- tetragonal strontium zirconium oxide [I4/mcm], lanthanum replacing strontium, in the growth that favours it most: r2SCAN with HSE06 band edges (remark: further charges may be stable; The perfect crystal gains by a distortion that a defect or a carrier set off in another calculation, so it is probably unstable at 0 K, and these numbers are for the undistorted form) defect formation energy of the +1 charge state for EF at the valence band edge -4.42 eV
- Ba2AgSi3 [Fddd], Si vacancy, site 32h at 0.11 0.3 0.88, in the growth that favours it most: r2SCAN with HSE06 band edges (remark: further charges may be stable) defect formation energy of the +1 charge state for EF at the valence band edge 1.41 eV, defect formation energy of the 0 charge state for EF at the valence band edge 1.54 eV